Calculated properties

CuBiO3 [P21/c] by r2SCAN+D3(BJ)-ATM (remark: doubtful) -> mean electron mass 1.35 m_e
L12 CrPt₃, Cu on the Cr site (CuCr), 1 out of 8 by r2SCAN+rVV10 -> density of states within about 0.4 eV of the Fermi level 1.064 states/eV per atom, spin polarisation near the Fermi level 45.04 %, largest spin moment on one atom 3.109 μB